Computed values

isolated N⁰–La⁰ atom pair, lowest-energy electronic solution found, head-on encounter, energy as ECM
functional: scalar-relativistic LDA
remark: not checked against measurements
apsis of the collision at 1000 eV: 0.4574 Å
apsis of the collision at 3000 eV: 0.2963 Å

isolated B⁰–As⁰ atom pair, lowest-energy electronic solution found, head-on encounter, energy as ECM
functional: scalar-relativistic MP2
remark: not checked against measurements
apsis of the collision at 1 eV: 1.400 Å
apsis of the collision at 3 eV: 1.334 Å
apsis of the collision at 10 eV: 1.193 Å
apsis of the collision at 30 eV: 0.994 Å
apsis of the collision at 100 eV: 0.735 Å
apsis of the collision at 300 eV: 0.531 Å

isolated Sc⁰–As⁰ atom pair, lowest-energy electronic solution found, head-on encounter, energy as ECM
functional: scalar-relativistic PBE0
remark: not checked against measurements
apsis of the collision at 1000 eV: 0.533 Å
apsis of the collision at 3000 eV: 0.3679 Å

isolated Xe⁰–Ir⁰ atom pair, lowest-energy electronic solution found, head-on encounter, energy as ECM
functional: scalar-relativistic ωB97M-V
remark: not checked against measurements
apsis of the collision at 300 eV: 1.026 Å
apsis of the collision at 1000 eV: 0.768 Å
apsis of the collision at 3000 eV: 0.565 Å

an isolated pair of neutral He and Pd atoms, lowest electronic state found, head-on collision, by centre-of-mass energy
functional: scalar-relativistic ωB97M-V
remark: not checked against measurements
apsis of the collision at 1 eV: 1.506 Å
apsis of the collision at 3 eV: 1.306 Å
apsis of the collision at 10 eV: 1.075 Å
apsis of the collision at 30 eV: 0.856 Å
apsis of the collision at 100 eV: 0.622 Å
apsis of the collision at 300 eV: 0.4408 Å

isolated Ca⁰–Fe⁰ atom pair, lowest-energy electronic solution found, head-on encounter, energy as ECM
functional: scalar-relativistic ωB97M-V
remark: not checked against measurements
apsis of the collision at 1 eV: 2.122 Å
apsis of the collision at 3 eV: 1.700 Å
apsis of the collision at 10 eV: 1.386 Å
apsis of the collision at 30 eV: 1.149 Å
apsis of the collision at 100 eV: 0.896 Å
apsis of the collision at 300 eV: 0.693 Å

isolated S⁰–Zr⁰ atom pair, lowest-energy electronic solution found, head-on encounter, energy as ECM
functional: scalar-relativistic Hartree-Fock
remark: not checked against measurements
apsis of the collision at 1 eV: 1.768 Å
apsis of the collision at 3 eV: 1.699 Å
apsis of the collision at 10 eV: 1.548 Å
apsis of the collision at 30 eV: 1.329 Å
apsis of the collision at 100 eV: 1.044 Å
apsis of the collision at 300 eV: 0.787 Å

isolated Cr⁰–Sr⁰ atom pair, lowest-energy electronic solution found, head-on encounter, energy as ECM
functional: scalar-relativistic PBE0
remark: not checked against measurements
apsis of the collision at 1000 eV: 0.574 Å
apsis of the collision at 3000 eV: 0.3957 Å

isolated P⁰–Ru⁰ atom pair, lowest-energy electronic solution found, head-on encounter, energy as ECM
functional: scalar-relativistic r2SCAN
remark: not checked against measurements
apsis of the collision at 1000 eV: 0.534 Å
apsis of the collision at 3000 eV: 0.3641 Å

isolated Rb⁰–Xe⁰ atom pair, lowest-energy electronic solution found, head-on encounter, energy as ECM
functional: scalar-relativistic MP2
remark: not checked against measurements
apsis of the collision at 1000 eV: 0.702 Å
apsis of the collision at 3000 eV: 0.4926 Å

an isolated pair of neutral Y and Re atoms, lowest electronic state found, head-on collision, by centre-of-mass energy
functional: scalar-relativistic LDA
remark: not checked against measurements
apsis of the collision at 300 eV: 0.936 Å
apsis of the collision at 1000 eV: 0.701 Å
apsis of the collision at 3000 eV: 0.517 Å

an isolated pair of neutral Mn and Rh atoms, lowest electronic state found, head-on collision, by centre-of-mass energy
functional: scalar-relativistic CCSD(T)
remark: not checked against measurements; less sure, as one determinant describes the pair poorly
apsis of the collision at 10 eV: 1.450 Å

isolated Mn⁰–Cd⁰ atom pair, lowest-energy electronic solution found, head-on encounter, energy as ECM
functional: scalar-relativistic PBE0
remark: not checked against measurements
apsis of the collision at 1000 eV: 0.607 Å
apsis of the collision at 3000 eV: 0.4286 Å

an isolated pair of neutral Rb and Cd atoms, lowest electronic state found, head-on collision, by centre-of-mass energy
functional: scalar-relativistic ωB97M-V
remark: not checked against measurements
apsis of the collision at 1000 eV: 0.678 Å
apsis of the collision at 3000 eV: 0.4771 Å

isolated He⁰–Al⁰ atom pair, lowest-energy electronic solution found, head-on encounter, energy as ECM
functional: scalar-relativistic MP2
remark: not checked against measurements
apsis of the collision at 1 eV: 1.723 Å
apsis of the collision at 3 eV: 1.320 Å
apsis of the collision at 10 eV: 1.004 Å
apsis of the collision at 30 eV: 0.764 Å
apsis of the collision at 100 eV: 0.516 Å
apsis of the collision at 300 eV: 0.3009 Å

isolated Si⁰–W⁰ atom pair, lowest-energy electronic solution found, head-on encounter, energy as ECM
functional: scalar-relativistic r2SCAN
remark: not checked against measurements
apsis of the collision at 300 eV: 0.795 Å
apsis of the collision at 1000 eV: 0.562 Å
apsis of the collision at 3000 eV: 0.3934 Å